Calculated properties

formula  space group  case  theory  remark  binding energy of interstitial chlorine to the vacancy excluding ZPE (positive for attraction) [eV]  trapping energy of interstitial chlorine at the vacancy (positive if trapping is favourable, including r2SCAN zero-point energy) [eV]
tetragonal TiAl  P4/mmm, no. 123  V_Al–Cl complex, Cl with 4 Ti and 4 Al neighbors  RPBE on rescaled r²SCAN geometries  not checked against measurements; run without spin, though r2SCAN would give the crystal moments  3.24  3.26
IrO2  P42/mnm  Cl trapped at a vacancy of O, Cl next to 3 Ir and 5 O  RPBE on rescaled r²SCAN geometries  not checked against measurements  6.10  6.09
WN  Pm-3m  Cl trapped at a vacancy of W, Cl next to 3 W and 7 N, host N displaced off the lattice sites  RPBE on rescaled r²SCAN geometries  not checked against measurements; the lowest interstitial has a host atom off its site, which may take a high barrier to reach; in the undisturbed crystal it would dissolve less, bind to vacancies much more strongly and perhaps move faster  3.90  3.90